DFT results

compound  symmetry  system  functional  remark  smallest-magnitude principal value of the ⁴⁷Ti hyperfine tensor [MHz]  ⁴⁷Ti principal hyperfine coupling constant (intermediate in magnitude) [MHz]  principal titanium-47 hyperfine parameter of greatest magnitude [MHz]  a_iso^core(⁴⁷Ti) [MHz]
wurtzite AlN  #186  beryllium-titanium pair (Be_{Al}–Ti_{Al}), charge +1, spin 1/2, about Cs symmetry, nucleus: Ti with 4 N at 1.91 Å, part of the defect, 5.0 Å from the atom with the most spin  HSE06  transition-metal guests' couplings missed their lab check  -1.72  -1.76  -2.17  0.17
rutile TiO2  P42/mnm  Ga on Ti's site next to Ga on Ti's site, charge -1, spin 1/2, about C2 symmetry, nucleus: Ti with 6 O at 1.82 to 2.16 Å, 2.16 Å from the atom with the most spin  HSE06  this charge is never the stable one  2.26  2.60  2.86  -0.90